{"compound": "WV3O8", "space_group": "Pmmm", "method": "PBE", "formation energy per atom [eV per atom]": -2.26}